Relaxed structures from a DFT study of H on N's site at the threading edge (a-type) dislocation in AlN (P63mc)

They can include metastable forms and reference structures, such as a clean host or a free molecule. Learned potentials proposed many of the starting structures, and made any amorphous part.

The defect in the perfect supercell (Al336HN335, charge +1, net moment 1 μB), relaxed in r2SCAN:
672
Lattice="17.088 -18.8346 0 20.1949 18.8346 0 0 0 9.9566" pbc="T T T"
Al 4.689 -0.912 0.005
Al 1.62 -1.049 0.072
Al 3.274 1.813 0.073
N 17.111 -17.054 1.823
N 15.53 -14.35 1.872
N 18.646 -14.352 1.882
N 21.748 -14.355 1.892
N 10.87 -11.658 1.879
N 13.977 -11.658 1.878
N 17.087 -11.662 1.879
N 20.194 -11.663 1.886
N 23.3 -11.663 1.887
N 9.319 -8.968 1.882
N 12.425 -8.968 1.881
N 15.534 -8.969 1.88
N 18.641 -8.971 1.882
N 21.747 -8.971 1.883
N 24.854 -8.971 1.884
N 7.768 -6.279 1.886
N 10.874 -6.278 1.884
N 13.981 -6.278 1.882
N 17.088 -6.279 1.881
N 20.195 -6.279 1.881
N 23.301 -6.28 1.882
N 26.408 -6.279 1.882
N 29.515 -6.277 1.882
N 6.216 -3.59 1.893
N 9.323 -3.588 1.888
N 12.429 -3.587 1.884
N 15.536 -3.587 1.882
N 18.642 -3.588 1.881
N 21.748 -3.588 1.881
N 24.854 -3.588 1.881
N 27.961 -3.588 1.881
N 31.069 -3.586 1.882
N 1.561 -0.911 1.924
N 4.665 -0.899 1.904
N 7.772 -0.897 1.893
N 10.877 -0.896 1.887
N 13.983 -0.896 1.884
N 17.089 -0.896 1.882
N 20.195 -0.896 1.881
N 23.3 -0.897 1.88
N 26.407 -0.897 1.88
N 29.514 -0.896 1.879
N 32.622 -0.895 1.879
N 35.733 -0.899 1.882
N 3.124 1.794 1.925
N 6.22 1.791 1.899
N 9.325 1.794 1.89
N 12.431 1.795 1.886
N 15.536 1.795 1.883
N 18.641 1.795 1.882
N 21.747 1.795 1.881
N 24.852 1.794 1.88
N 27.958 1.795 1.879
N 31.064 1.795 1.877
N 34.173 1.797 1.872
N 7.767 4.483 1.891
N 10.875 4.485 1.887
N 13.982 4.487 1.884
N 17.088 4.487 1.883
N 20.193 4.486 1.882
N 23.299 4.486 1.881
N 26.405 4.486 1.88
N 29.51 4.486 1.878
N 32.617 4.487 1.875
N 9.32 7.174 1.886
N 12.427 7.176 1.884
N 15.534 7.178 1.883
N 18.64 7.178 1.883
N 21.746 7.177 1.883
N 24.852 7.176 1.882
N 27.959 7.176 1.881
N 10.873 9.866 1.883
N 13.981 9.868 1.883
N 17.088 9.869 1.884
N 20.194 9.869 1.885
N 23.3 9.867 1.885
N 26.407 9.865 1.884
N 15.535 12.559 1.884
N 18.642 12.561 1.887
N 21.749 12.559 1.89
N 24.856 12.554 1.89
N 17.089 15.249 1.886
N 23.307 15.245 1.898
N 20.198 15.251 1.892
Al 17.087 -15.236 2.45
Al 35.719 0.892 2.45
Al 13.97 -15.241 2.464
Al 20.198 -15.23 2.497
Al 12.421 -12.552 2.467
Al 21.75 -12.552 2.479
Al 15.529 -12.548 2.467
Al 18.639 -12.549 2.473
Al 10.872 -9.864 2.47
Al 13.978 -9.861 2.469
Al 17.087 -9.862 2.47
Al 20.195 -9.862 2.473
Al 23.302 -9.864 2.474
Al 26.409 -9.864 2.474
Al 9.323 -7.176 2.474
Al 12.428 -7.173 2.471
Al 15.535 -7.173 2.47
Al 18.642 -7.173 2.471
Al 21.748 -7.174 2.471
Al 24.854 -7.175 2.472
Al 27.961 -7.175 2.472
Al 4.67 -4.494 2.485
Al 7.775 -4.489 2.479
Al 10.879 -4.485 2.475
Al 13.984 -4.484 2.472
Al 17.09 -4.483 2.471
Al 20.195 -4.484 2.47
Al 23.301 -4.484 2.47
Al 26.406 -4.485 2.47
Al 29.512 -4.485 2.471
Al 3.131 -1.81 2.511
Al 6.229 -1.801 2.486
Al 9.331 -1.796 2.479
Al 12.433 -1.794 2.474
Al 15.538 -1.793 2.472
Al 18.642 -1.793 2.471
Al 21.747 -1.794 2.47
Al 24.852 -1.794 2.469
Al 27.958 -1.794 2.469
Al 31.063 -1.794 2.469
Al 34.167 -1.795 2.473
Al 1.562 0.893 2.483
Al 4.688 0.885 2.512
Al 7.783 0.895 2.486
Al 10.883 0.897 2.478
Al 13.986 0.898 2.474
Al 17.09 0.898 2.471
Al 20.194 0.897 2.47
Al 23.299 0.897 2.47
Al 26.403 0.897 2.469
Al 29.507 0.897 2.468
Al 32.611 0.897 2.467
Al 6.221 3.59 2.486
Al 9.327 3.589 2.479
Al 12.431 3.589 2.475
Al 15.536 3.589 2.473
Al 18.641 3.588 2.471
Al 21.746 3.588 2.47
Al 24.851 3.588 2.47
Al 27.955 3.588 2.468
Al 31.06 3.59 2.467
Al 7.77 6.28 2.478
Al 10.876 6.28 2.475
Al 13.982 6.28 2.473
Al 17.088 6.279 2.472
Al 20.193 6.278 2.472
Al 23.299 6.278 2.471
Al 26.405 6.278 2.47
Al 29.51 6.28 2.469
Al 12.427 8.97 2.473
Al 15.534 8.97 2.473
Al 18.64 8.969 2.474
Al 21.746 8.968 2.474
Al 24.854 8.967 2.473
Al 27.961 8.968 2.472
Al 13.979 11.66 2.472
Al 17.086 11.66 2.474
Al 20.193 11.658 2.477
Al 23.302 11.655 2.478
Al 26.412 11.655 2.477
Al 15.53 14.349 2.473
Al 18.637 14.348 2.479
Al 21.749 14.344 2.485
Al 20.181 17.031 2.497
N 17.082 -15.239 4.345
N 35.719 0.898 4.345
N 13.974 -15.243 4.362
N 20.192 -15.249 4.392
N 12.424 -12.554 4.366
N 15.531 -12.551 4.365
N 18.639 -12.558 4.373
N 21.746 -12.561 4.38
N 10.873 -9.864 4.369
N 13.979 -9.863 4.368
N 17.087 -9.866 4.369
N 20.194 -9.868 4.373
N 23.3 -9.868 4.374
N 26.408 -9.866 4.373
N 9.321 -7.174 4.373
N 12.428 -7.173 4.371
N 15.535 -7.175 4.37
N 18.641 -7.176 4.37
N 21.747 -7.177 4.371
N 24.854 -7.177 4.372
N 27.961 -7.175 4.372
N 4.662 -4.484 4.384
N 7.769 -4.484 4.378
N 10.876 -4.484 4.374
N 13.982 -4.484 4.372
N 17.089 -4.485 4.37
N 20.195 -4.485 4.37
N 23.301 -4.486 4.37
N 26.407 -4.485 4.37
N 29.515 -4.484 4.37
N 3.108 -1.792 4.403
N 6.216 -1.794 4.385
N 9.323 -1.794 4.378
N 12.43 -1.793 4.374
N 15.536 -1.794 4.372
N 18.641 -1.794 4.37
N 21.747 -1.794 4.37
N 24.853 -1.794 4.369
N 27.96 -1.794 4.369
N 31.067 -1.793 4.369
N 34.175 -1.791 4.372
N 1.543 0.903 4.387
N 4.66 0.895 4.404
N 7.769 0.896 4.384
N 10.876 0.897 4.377
N 13.982 0.898 4.373
N 17.088 0.898 4.371
N 20.194 0.897 4.37
N 23.299 0.897 4.369
N 26.405 0.897 4.368
N 29.51 0.897 4.367
N 32.615 0.897 4.364
N 6.211 3.587 4.385
N 9.32 3.588 4.378
N 12.428 3.589 4.375
N 15.534 3.589 4.372
N 18.64 3.589 4.371
N 21.746 3.588 4.37
N 24.852 3.588 4.369
N 27.958 3.588 4.368
N 31.064 3.589 4.366
N 7.766 6.277 4.377
N 10.873 6.279 4.375
N 13.981 6.28 4.373
N 17.087 6.28 4.372
N 20.193 6.28 4.372
N 23.299 6.28 4.371
N 26.406 6.279 4.37
N 29.512 6.279 4.368
N 12.427 8.97 4.373
N 15.534 8.972 4.373
N 18.641 8.972 4.373
N 21.747 8.971 4.374
N 24.854 8.97 4.373
N 27.961 8.97 4.371
N 13.981 11.662 4.372
N 17.088 11.663 4.374
N 20.194 11.663 4.377
N 23.301 11.662 4.378
N 26.409 11.66 4.376
N 15.535 14.353 4.373
N 18.643 14.356 4.379
N 21.748 14.354 4.385
N 20.195 17.045 4.392
Al 17.055 -17.022 4.918
Al 15.521 -14.339 4.946
Al 34.159 1.8 4.946
Al 18.635 -14.344 4.96
Al 21.752 -14.347 4.977
Al 10.868 -11.656 4.957
Al 13.973 -11.652 4.955
Al 17.084 -11.654 4.958
Al 20.194 -11.656 4.964
Al 23.303 -11.658 4.966
Al 9.319 -8.968 4.961
Al 12.425 -8.966 4.959
Al 15.533 -8.965 4.958
Al 18.641 -8.966 4.96
Al 21.748 -8.967 4.962
Al 24.855 -8.968 4.962
Al 7.77 -6.281 4.965
Al 10.875 -6.278 4.962
Al 13.982 -6.276 4.96
Al 17.089 -6.276 4.96
Al 20.195 -6.277 4.96
Al 23.301 -6.278 4.96
Al 26.407 -6.278 4.96
Al 29.514 -6.278 4.961
Al 6.22 -3.592 4.972
Al 9.326 -3.589 4.966
Al 12.431 -3.587 4.963
Al 15.537 -3.586 4.96
Al 18.642 -3.587 4.96
Al 21.748 -3.587 4.959
Al 24.853 -3.588 4.959
Al 27.959 -3.588 4.959
Al 31.065 -3.588 4.96
Al 1.552 -0.9 4.971
Al 4.672 -0.903 4.986
Al 7.776 -0.899 4.972
Al 10.881 -0.897 4.966
Al 13.985 -0.896 4.962
Al 17.09 -0.896 4.96
Al 20.195 -0.896 4.959
Al 23.3 -0.897 4.959
Al 26.404 -0.897 4.958
Al 29.509 -0.897 4.958
Al 32.614 -0.896 4.958
Al 35.72 -0.894 4.96
Al 3.109 1.797 4.971
Al 6.226 1.797 4.978
Al 9.329 1.795 4.968
Al 12.433 1.795 4.964
Al 15.537 1.795 4.962
Al 18.642 1.795 4.96
Al 21.746 1.794 4.959
Al 24.851 1.794 4.958
Al 27.954 1.794 4.957
Al 31.057 1.796 4.955
Al 7.772 4.487 4.969
Al 10.878 4.487 4.965
Al 13.983 4.486 4.963
Al 17.088 4.486 4.961
Al 20.193 4.485 4.96
Al 23.298 4.485 4.96
Al 26.403 4.485 4.958
Al 29.507 4.486 4.957
Al 32.611 4.49 4.954
Al 9.322 7.177 4.964
Al 12.429 7.177 4.963
Al 15.535 7.177 4.962
Al 18.64 7.176 4.962
Al 21.746 7.175 4.962
Al 24.852 7.174 4.961
Al 27.958 7.175 4.959
Al 10.874 9.867 4.962
Al 13.98 9.867 4.962
Al 17.087 9.866 4.963
Al 20.193 9.865 4.964
Al 23.3 9.864 4.964
Al 26.408 9.864 4.963
Al 15.532 12.556 4.962
Al 18.64 12.556 4.966
Al 21.748 12.553 4.969
Al 24.857 12.551 4.968
Al 17.084 15.247 4.963
Al 20.193 15.243 4.977
Al 23.305 15.237 4.978
N 17.021 -17.003 6.807
N 15.518 -14.336 6.847
N 34.155 1.8 6.846
N 18.636 -14.354 6.864
N 21.74 -14.361 6.879
N 10.868 -11.656 6.857
N 13.973 -11.653 6.855
N 17.086 -11.66 6.859
N 20.193 -11.663 6.864
N 23.298 -11.664 6.866
N 9.318 -8.968 6.86
N 12.424 -8.966 6.858
N 15.534 -8.968 6.859
N 18.641 -8.97 6.86
N 21.747 -8.971 6.862
N 24.853 -8.971 6.862
N 7.767 -6.278 6.864
N 10.874 -6.277 6.862
N 13.981 -6.278 6.86
N 17.088 -6.279 6.859
N 20.195 -6.279 6.86
N 23.301 -6.28 6.86
N 26.407 -6.279 6.86
N 29.515 -6.278 6.861
N 6.216 -3.588 6.871
N 9.322 -3.587 6.866
N 12.429 -3.587 6.862
N 15.536 -3.587 6.86
N 18.642 -3.588 6.859
N 21.748 -3.588 6.859
N 24.854 -3.588 6.859
N 27.961 -3.588 6.859
N 31.068 -3.587 6.86
N 1.553 -0.87 6.899
N 4.665 -0.899 6.883
N 7.77 -0.897 6.871
N 10.877 -0.896 6.865
N 13.983 -0.896 6.862
N 17.089 -0.896 6.86
N 20.195 -0.896 6.859
N 23.3 -0.897 6.858
N 26.406 -0.897 6.858
N 29.513 -0.896 6.858
N 32.62 -0.895 6.859
N 35.729 -0.89 6.864
N 3.084 1.78 6.9
N 6.213 1.793 6.875
N 9.323 1.795 6.867
N 12.43 1.795 6.863
N 15.536 1.796 6.861
N 18.641 1.795 6.86
N 21.747 1.795 6.859
N 24.852 1.795 6.858
N 27.956 1.795 6.857
N 31.058 1.797 6.854
N 7.765 4.482 6.87
N 10.874 4.485 6.865
N 13.981 4.487 6.862
N 17.088 4.487 6.861
N 20.193 4.486 6.86
N 23.299 4.486 6.859
N 26.404 4.486 6.858
N 29.508 4.487 6.856
N 32.611 4.49 6.853
N 9.319 7.174 6.864
N 12.427 7.176 6.863
N 15.534 7.178 6.862
N 18.64 7.178 6.861
N 21.746 7.177 6.861
N 24.852 7.177 6.86
N 27.958 7.176 6.859
N 10.873 9.866 6.862
N 13.981 9.868 6.862
N 17.088 9.87 6.863
N 20.194 9.869 6.864
N 23.3 9.868 6.864
N 26.407 9.866 6.862
N 15.535 12.559 6.862
N 18.643 12.563 6.866
N 21.748 12.561 6.869
N 24.855 12.556 6.867
N 23.302 15.25 6.875
N 17.089 15.251 6.863
N 20.199 15.261 6.879
Al 1.47 0.945 7.324
Al 13.964 -15.238 7.436
Al 17.064 -15.217 7.431
Al 12.419 -12.55 7.444
Al 15.523 -12.541 7.442
Al 18.638 -12.55 7.45
Al 10.871 -9.863 7.448
Al 13.977 -9.858 7.447
Al 17.087 -9.86 7.448
Al 12.428 -7.172 7.449
Al 15.535 -7.172 7.449
Al 18.642 -7.173 7.449
Al 21.748 -7.174 7.45
Al 24.854 -7.175 7.45
Al 27.961 -7.175 7.45
Al 17.09 -4.483 7.449
Al 20.195 -4.484 7.449
Al 23.3 -4.484 7.449
Al 26.406 -4.485 7.449
Al 29.512 -4.485 7.449
Al 18.642 -1.793 7.449
Al 21.747 -1.794 7.448
Al 24.852 -1.794 7.448
Al 27.957 -1.795 7.447
Al 31.062 -1.795 7.448
Al 34.167 -1.794 7.45
Al 17.089 0.898 7.45
Al 20.194 0.897 7.449
Al 23.298 0.897 7.448
Al 26.402 0.897 7.447
Al 29.504 0.897 7.446
Al 32.602 0.899 7.442
Al 35.69 0.902 7.431
Al 18.641 3.588 7.45
Al 21.746 3.588 7.449
Al 24.85 3.588 7.448
Al 27.954 3.588 7.446
Al 31.057 3.591 7.444
Al 23.299 6.278 7.45
Al 26.404 6.278 7.448
Al 29.509 6.28 7.447
Al 27.96 8.968 7.45
Al 20.185 -15.247 7.462
Al 21.747 -12.555 7.455
Al 20.194 -9.863 7.451
Al 23.301 -9.865 7.452
Al 26.409 -9.865 7.452
Al 9.322 -7.176 7.452
Al 4.667 -4.491 7.458
Al 7.774 -4.488 7.456
Al 10.879 -4.485 7.453
Al 13.984 -4.483 7.45
Al 3.119 -1.799 7.463
Al 6.227 -1.8 7.465
Al 9.33 -1.796 7.457
Al 12.433 -1.794 7.452
Al 15.537 -1.793 7.45
Al 4.672 0.89 7.463
Al 7.779 0.895 7.458
Al 10.882 0.897 7.455
Al 13.985 0.898 7.452
Al 6.219 3.588 7.462
Al 9.326 3.589 7.456
Al 12.431 3.589 7.453
Al 15.536 3.589 7.451
Al 7.769 6.28 7.455
Al 10.876 6.28 7.453
Al 13.982 6.28 7.451
Al 17.087 6.279 7.451
Al 20.193 6.278 7.45
Al 12.427 8.97 7.451
Al 15.534 8.97 7.451
Al 18.64 8.969 7.452
Al 21.746 8.968 7.452
Al 24.853 8.967 7.451
Al 13.979 11.66 7.451
Al 17.086 11.661 7.452
Al 20.193 11.659 7.455
Al 23.302 11.657 7.456
Al 26.411 11.656 7.454
Al 21.75 14.347 7.462
Al 15.53 14.35 7.451
Al 18.638 14.352 7.455
Al 20.19 17.05 7.462
N 13.969 -15.241 9.339
N 17.064 -15.207 9.333
N 12.423 -12.552 9.345
N 15.526 -12.541 9.342
N 10.873 -9.864 9.348
N 13.978 -9.86 9.346
N 17.088 -9.866 9.348
N 12.428 -7.173 9.349
N 15.535 -7.175 9.348
N 18.642 -7.176 9.349
N 21.747 -7.177 9.35
N 24.854 -7.177 9.35
N 27.961 -7.175 9.35
N 13.983 -4.484 9.35
N 17.089 -4.485 9.349
N 20.195 -4.486 9.348
N 23.301 -4.486 9.348
N 26.407 -4.485 9.348
N 29.515 -4.484 9.349
N 15.537 -1.794 9.35
N 18.642 -1.794 9.349
N 21.747 -1.795 9.348
N 24.853 -1.795 9.348
N 27.96 -1.795 9.347
N 31.068 -1.794 9.348
N 17.089 0.898 9.349
N 20.194 0.897 9.348
N 23.299 0.897 9.348
N 26.404 0.896 9.347
N 29.507 0.896 9.345
N 32.604 0.897 9.342
N 35.682 0.897 9.333
N 18.64 3.589 9.349
N 21.746 3.588 9.348
N 24.852 3.588 9.348
N 27.957 3.588 9.346
N 31.061 3.589 9.344
N 23.299 6.279 9.349
N 26.406 6.279 9.348
N 29.512 6.279 9.347
N 27.962 8.968 9.349
N 20.185 -15.287 9.37
N 18.643 -12.564 9.351
N 21.743 -12.565 9.355
N 20.194 -9.869 9.351
N 23.299 -9.87 9.352
N 26.407 -9.866 9.351
N 9.323 -7.176 9.351
N 4.676 -4.499 9.358
N 7.774 -4.488 9.356
N 10.878 -4.485 9.352
N 3.146 -1.835 9.361
N 6.228 -1.801 9.364
N 9.329 -1.796 9.356
N 12.432 -1.794 9.352
N 34.182 -1.791 9.35
N 4.718 0.884 9.361
N 7.789 0.892 9.358
N 10.883 0.896 9.354
N 13.985 0.897 9.351
N 6.215 3.584 9.364
N 9.322 3.587 9.357
N 12.429 3.589 9.353
N 15.535 3.589 9.351
N 7.766 6.277 9.355
N 10.874 6.279 9.353
N 13.981 6.28 9.351
N 17.087 6.281 9.35
N 20.193 6.28 9.35
N 12.427 8.97 9.351
N 15.534 8.972 9.351
N 18.64 8.972 9.351
N 21.747 8.971 9.352
N 24.854 8.97 9.351
N 13.981 11.662 9.35
N 17.089 11.665 9.352
N 20.194 11.663 9.355
N 23.302 11.66 9.356
N 26.413 11.655 9.353
N 15.536 14.353 9.351
N 18.645 14.36 9.355
N 21.752 14.352 9.364
N 20.224 17.071 9.369
H 2.118 0.572 9.694
Al 16.968 -16.973 9.887
Al 15.501 -14.319 9.933
Al 18.636 -14.348 9.945
Al 10.867 -11.655 9.936
Al 17.085 -11.654 9.936
Al 20.194 -11.656 9.943
Al 23.303 -11.659 9.944
Al 13.97 -11.647 9.935
Al 9.319 -8.969 9.939
Al 12.424 -8.964 9.937
Al 15.533 -8.965 9.937
Al 18.641 -8.966 9.939
Al 21.748 -8.967 9.94
Al 24.855 -8.969 9.94
Al 7.772 -6.283 9.943
Al 10.876 -6.278 9.94
Al 13.983 -6.277 9.938
Al 17.089 -6.276 9.938
Al 20.195 -6.277 9.938
Al 23.301 -6.278 9.938
Al 26.407 -6.278 9.938
Al 29.514 -6.278 9.939
Al 6.227 -3.598 9.95
Al 9.329 -3.591 9.945
Al 12.433 -3.587 9.941
Al 15.537 -3.587 9.939
Al 18.642 -3.587 9.938
Al 21.748 -3.587 9.938
Al 24.853 -3.588 9.937
Al 27.959 -3.588 9.937
Al 31.065 -3.588 9.938
Al 10.884 -0.897 9.944
Al 13.986 -0.896 9.94
Al 17.09 -0.896 9.939
Al 20.195 -0.896 9.938
Al 23.3 -0.897 9.937
Al 26.404 -0.897 9.936
Al 29.509 -0.897 9.936
Al 32.615 -0.897 9.935
Al 35.724 -0.893 9.945
Al 9.34 1.795 9.947
Al 12.436 1.795 9.942
Al 15.538 1.795 9.94
Al 18.642 1.795 9.938
Al 21.746 1.794 9.937
Al 24.85 1.794 9.937
Al 27.953 1.794 9.936
Al 31.05 1.796 9.934
Al 34.131 1.806 9.933
Al 7.776 4.489 9.948
Al 10.88 4.487 9.943
Al 13.984 4.487 9.941
Al 17.088 4.486 9.939
Al 20.193 4.485 9.939
Al 23.298 4.484 9.938
Al 26.403 4.485 9.937
Al 29.506 4.487 9.935
Al 32.606 4.493 9.932
Al 9.323 7.177 9.942
Al 12.429 7.177 9.941
Al 15.535 7.177 9.94
Al 18.64 7.176 9.94
Al 21.746 7.174 9.94
Al 24.852 7.174 9.939
Al 27.958 7.175 9.938
Al 10.874 9.867 9.94
Al 13.98 9.867 9.94
Al 17.087 9.867 9.941
Al 20.193 9.864 9.942
Al 23.3 9.862 9.942
Al 26.409 9.861 9.941
Al 21.748 12.548 9.948
Al 24.863 12.541 9.946
Al 15.532 12.557 9.941
Al 18.64 12.556 9.944
Al 17.083 15.247 9.943
Al 21.759 -14.345 9.952
Al 7.785 -0.902 9.95
Al 6.264 1.795 9.955
Al 20.195 15.236 9.951
Al 23.326 15.205 9.955
